With DFT-HSE06, we obtain for an As substitutional on O in anatase (titania) (remark: this charge state isn't settled) an arsenic displacement from the lattice site in the +7 charge state of 2.34 Å.